## Br₆In₂KPu in #146
r2SCAN+rVV10 results
E_f: -1.43 eV per atom

## Ga₂La₂Te in #166
r2SCAN+rVV10 results
E_f: -1.28 eV per atom

## rubidium hydrogen selenate (RbHSeO₄) in #1
DFT-r2SCAN results
E_f: -1.19 eV per atom

## C5H9N2O8Yb in C2221
r2SCAN+rVV10 results
E_f: -1.04 eV per atom

## Cu₂Ga₅La₅ in #12
DFT-r2SCAN results
E_f: -0.52 eV per atom

## CuRuO3 in Im-3
r2SCAN+U results
E_f: -1.01 eV per atom

## C₁₆H₁₁N₄O₃Re in #2
r2SCAN+rVV10 results
E_f: -0.16 eV per atom

## IrNb₆Ta in #65
DFT-r2SCAN results
E_f: -0.23 eV per atom

## PPd₂Pt₄Y₂ in #139
DFT-r2SCAN results
E_f: -0.98 eV per atom

## C₆H₄Cl₂N₂NiS in #51
r2SCAN+rVV10 results
E_f: -0.17 eV per atom

## C12H22F3OP in Cc
r2SCAN+rVV10 results
E_f: -0.37 eV per atom

## AsBi₅Sr₈ in #82
r2SCAN+rVV10 results
E_f: -1.13 eV per atom